{"compound": "In9Lu6Cs2", "space_group": "Cmmm", "method": "DFT (PBE)", "magnetic moment [μB/atom]": 0.00}
{"compound": "gold deposited at 2 monolayers per second on the (100) surface of palladium held at 400 K and +2% strain", "method": "PBE barriers and bonds in kinetic Monte Carlo", "log10 of the islands per cm²": 12.71, "seed left bare at 1 ML [%]": 3.47}
{"compound": "Be2ZrTe4", "space_group": "R-3m", "method": "r2SCAN+rVV10", "volume [Å³/atom]": 26.1}
{"compound": "KAgBr2", "space_group": "P3m1", "method": "r2SCAN+rVV10", "theoretical least direct gap [eV]": 2.52}
{"compound": "HfO2: monoclinic HfO2 with 1 N and 1 O added, in charge state −1, structure b38f01", "method": "PBEsol", "energy from the start [eV]": -0.91}
{"compound": "AgYPo2", "space_group": "P-42_1m", "method": "HSE06 hybrid DFT", "theoretical band gap [eV]": 0.96}
{"compound": "Th2PaSbO5", "space_group": "P4/nmm", "method": "r2SCAN+rVV10", "formation energy [eV/atom]": -3.52}
{"compound": "Pt3ReB", "space_group": "P-3m1", "method": "DFT (PBEsol)", "magnetic moment [μB/atom]": 0.00}
{"compound": "AlScCO", "space_group": "P3m1", "method": "r2SCAN+rVV10", "density [g/cm³]": 3.59, "cohesive energy [eV/atom]": 6.58}
{"compound": "Rh3Au on Pd(111) at 200 °C and −1% strain", "method": "PBE", "d-band centre [eV]": -1.64, "lowest exchange energy with the second layer [eV]": -0.36, "C-O stretch of atop CO [cm⁻¹]": 2037, "desorption temperature [K]": 635, "CO coverage [ML]": 0.55}
{"compound": "dabco-pillared Rh2 bis(acetylenedicarboxylate) framework", "method": "PBE-D4", "binding of CF4 [kJ/mol]": 20.3, "binding of NF3 [kJ/mol]": 16.0, "binding of CHF3 [kJ/mol]": 28.4, "largest sphere that passes [Å]": 5.7}
{"compound": "V2TaCsO8", "space_group": "P2_1/m", "method": "r2SCAN meta-GGA", "density [g/cm³]": 4.39, "energy above competing phases [meV/atom]": -22, "cohesive energy [eV/atom]": 6.13}
{"compound": "defect chalcopyrite Al2CdSe4", "method": "a fit to the RPA's screening (on r2SCAN's bands)", "inverse range of the screening [Å⁻¹]": 1.19}
{"compound": "Cd4Te3Se", "space_group": "Pmm2", "method": "HSE06 hybrid DFT", "theoretical least direct gap [eV]": 1.39}
{"compound": "Si2CN4", "space_group": "Aea2", "method": "r2SCAN meta-GGA", "volume [Å³/atom]": 13.2}
{"compound": "BiTeI", "space_group": "P3m1", "system": "(10-12) surface", "method": "r2SCAN+rVV10", "surface energy [J/m2]": 0.38}